First-principles data

[DFT (PBEsol)] Rb4CdAs2 (space group R-3m): harmonic mean of the directional hole effective masses = 1.820 m₀, shear modulus (VRH average) = 6.67 GPa, isotropic Young's modulus in the Voigt–Reuss–Hill (VRH) scheme = 17.30 GPa, elastic constant C11 = 24.86 GPa, elastic constant C12 = 8.95 GPa
[HISS] Zn3MnO4 (zinc manganese oxide) (space group Pmmm, orthorhombic) (remark: doubtful): harmonic mean of the directional hole effective masses = 0.888 m₀
[r2SCAN+D3(BJ)] C16H4Cl4N4 (space group P-1, triclinic), (010)-plane biaxial strain: +1% (remark: doubtful): harmonic mean of the directional hole effective masses = 1.186 m₀
[r2SCAN+D3(BJ)] C6H12N2PdS4 (space group P-1), -1% biaxial strain in the (100) plane: harmonic mean of the directional hole effective masses = 2.459 m₀, E_strain = 0.135 meV atom⁻¹, average in-plane stress (σxx + σyy)/2 (tensile > 0) = -0.213 GPa
[EV93] BaCdTiSe4 (barium cadmium titanium selenide) (space group P2_1/m, monoclinic): harmonic mean of the directional hole effective masses = 1.231 m₀
[mBJ] BaSiSb2O8 (space group C2/m, monoclinic) (remark: doubtful): harmonic mean of the directional hole effective masses = 3.089 m₀
[DFT-LDA] K2CaCl4 (potassium calcium chloride) (space group I4/mmm, tetragonal): harmonic mean of the directional hole effective masses = 1.998 m₀
[r2SCAN meta-GGA] ZnPbHg4S2Se4 (space group Cm): harmonic mean of the directional hole effective masses = 0.900 m₀